{"compound": "CoCu3Ni6Ru5", "space_group": "P31m, no. 157", "method": "DFT (r2SCAN)", "remark": "doubtful: it includes the strain energy of another functional's geometry", "ΔH_mix relative to Co2Ni2Cu (P-3m1) and Ru2Ni2Cu (P-3m1) [meV/atom]": 20.40}
{"compound": "Pd2Ni6N", "space_group": "Fm-3m", "system": "(111) surface, 12.7 Å film", "method": "SevenNet-l3i5 (machine-learned potential)", "specific surface energy [J m⁻²]": 1.58}